First-principles data

formula  system  method  remark  ¹⁷O C_Q [MHz]  quadrupolar asymmetry parameter ηQ
InGaZnO4 in the amorphous phase  O atom (bonded to 1 In, 1 Ga and 1 Zn; 3.17 Å from the defect) at interstitial H (charge +1; as a hydroxyl; nearest metals Ga at 2.5 Å, Zn at 2.5 Å, Zn at 2.5 Å, Zn at 2.6 Å and Ga at 3.0 Å)  r²SCAN  such values missed their lab check; a learned potential made the glass  3.94  0.73